First-principles data

| Crystal | System | Functional | Remark | Interatomic distance in the O–O bond [Å] | Highest harmonic wavenumber of the defect with the host atoms frozen [cm-1] | Mean QTAIM charge of those O atoms [e] |
|---|---|---|---|---|---|---|
| oxygen interstitial in melt-quenched amorphous InGaZnO$_4$ (270 K/ps) | charge 0, as a peroxide ion, with O bonded to In at 2.15 Å, In at 2.21 Å, Zn at 2.36 Å, and O bonded to Zn at 1.99 Å, Zn at 2.12 Å | r²SCAN | a learned potential made the glass | 1.477 | 874 | -0.71 |